Simulation summary

The 17 O atoms (those within 4 Å of the defect) at an O vacancy with one H 3.5 Å away (charge -1; as H on metal; the missing O was bonded to 2 In and 1 Zn; the metals nearest to the vacant site are In at 1.6 Å, Zn at 1.7 Å, Zn at 1.8 Å, In at 3.6 Å and Zn at 4.0 Å) in non-crystalline In–Ga–Zn oxide with [In]:[Ga]:[Zn] = 2:1:2 was studied in r²SCAN (remark: not checked against measurements; a learned potential made the glass; metals trap two of the electrons, and in HSE06 such forms are almost never as stable as charge +1; without the cell's charged background, about 0.2 eV higher per unit of positive charge), where its mean initial-state ΔEB(O 1s) relative to the same atoms with no defect equals -0.07 eV.
2 H added to a regular Ge-Ge bond near the interface of GeO₂ on the (001) face of Ge (model 2) (0.0 Å from interface 1 on the Ge side) was studied in HISS (remark: one site in one model; the defect moves or rebonds away from this site; not checked against measurements), where its E_bind(2 H) referenced to free atoms, positive for binding, q = 0 for both initial and final states equals 4.75 eV, its E_bind (positive = bound) referenced to 2 H atoms in vacuum, EF = (E_VBM + E_CBM)/2 of Ge equals 4.75 eV and its dissociation energy into 2 free H atoms, Fermi level at the CBM of Ge equals 4.75 eV.
An O atom (bonded to 3 In and 1 Ga; 3.71 Å from the defect) at an O vacancy holding one H (charge +1; as H on metal; the missing O was bonded to 1 In, 2 Ga and 1 Zn; nearest metals Ga at 1.8 Å, In at 2.3 Å, Ga at 2.8 Å, Zn at 2.9 Å and Zn at 3.2 Å) in non-crystalline In–Ga–Zn oxide with [In]:[Ga]:[Zn] = 1:4:1 was studied in HSE06 on r2SCAN geometries (remark: such values missed their lab check; a learned potential made the glass), where its electric quadrupole coupling constant C_Q of the O-17 nucleus equals 3.33 MHz.
Within harmonic transition-state theory on r2SCAN+rVV10//rev-vdW-DF2, the reaction NH2NH* → NH2* + NH* on Rh(100) (remark: the same calculation in rev-vdW-DF2 missed its lab check on barriers) is found to have a lg(k_fwd/s⁻¹) at 200 °C of 7.8, a lg(k_fwd/s⁻¹) at 300 °C of 8.9, a lg(k_fwd/s⁻¹) at 400 °C of 9.6 and a log₁₀(k_−1/s⁻¹), reverse step, per site with θ = 1 for each reacting adsorbate, T = 300 °C of -7.6.
The reaction Si-O + HBr → Si-Br + H-O of one molecule with one Si-O bond in organosilicate glass (SiCOH) with one methyl group to three Si (modelled as Si30C10O55H30) (at one 1.61 Å bond picked as typical, with the attacked Si bonded to 4 O, and the leaving O to 2 Si at an angle of 138° to the bond) was studied in rev-vdW-DF2 on r2SCAN+rVV10 geometries (remark: the same calculation in r2SCAN+rVV10 missed its lab check on reaction energies; the glass is a bond-switching model), where its overall reaction energy from the free gas molecule and guest-free glass to the product (negative if downhill) equals 1.22 eV.
Within r²SCAN, the Ca_Al-C_O associate in sapphire (Al₂O₃) (global-minimum configuration found for each charge state) (remark: its two charges lie on unlike sites or axes; not checked against measurements) is found to have a (+1/−1) transition level above the valence band of 2.96 eV, a pressure coefficient of ε(+1/-1) − EV of -3 meV/GPa and a pressure derivative of the (+1/-1) level depth below the conduction-band minimum of 52 meV/GPa.
Within HISS, O-vacancy defect in an a-In-W-O film composition of In:W = 5:1 (atomic) (mean value over the sites) (remark: a learned potential made the glass; not checked against measurements; only 12 of 24 sites gave a value; in r2SCAN it would probably ionise first at most sites; a larger cell would probably lower r2SCAN's barrier at some sites) is found to have a lowest vacancy hopping barrier for a single hop in the 0 charge state of 1.69 eV.
CH₂C(CH)NH₂ on Al/Cu-terminated θ-CuAl₂(101) was studied in optB88-vdW//rev-vdW-DF2 (remark: the same calculation in rev-vdW-DF2 missed its lab check; the surface itself rearranges), where its reaction energy to form it from the gases CH₄, NH₃ and H₂ equals 3.08 eV.